Th<sub>2</sub>CI<sub>3</sub> in C2/m, No. 12, (20-1)-oriented surface by r2SCAN+D4 → work function 3.5 eV